Cu2 Mg1 Si1 Te4 (I-42m); DFT-r2SCAN; average electron effective mass 0.34 m_0
H6 Pd1 Rb2 (Fm-3m), +1% biaxial strain in the (001) plane, other dimensions held; mBJ (remark: doubtful); average electron effective mass 1.11 m_0
C5 Fe1 Se5 (C2/c), +2% biaxial strain in the (100) plane, other dimensions held; DFT-r2SCAN; average electron effective mass 2.83 m_0
normal spinel Mg2SnO4; mTASK; average electron effective mass 0.36 m_0
Cd1 Hg2 Se5 Zn2 (R3m), R3m order with 12% unlike pairs; DFT-r2SCAN (remark: doubtful: the gap is so narrow that the bands may be inverted); average electron effective mass 0.04 m_0
Cd3Mg3S2Te4 (Pm); DFT-r2SCAN; average electron effective mass 0.20 m_0
Au3 Cu1 O8 Rb4 (Cm), at 0.5 GPa; DFT-PBEsol; average electron effective mass 2.32 m_0
rhombohedral Al4C3 (R-3m); DFT-HSE06; average electron effective mass 0.34 m_0